DFT results

MS-B86bl gives Al3 B2 N5 (Imm2) an electron effective mass m* of 0.39 m_0.
vdW-DF2 predicts that a (100) slab of Lu1 O3 V1 (Pnma) (11.1 Å film) (remark: doubtful: it includes the strain energy of another functional's geometry) has a surface energy of 1.5 J/m2.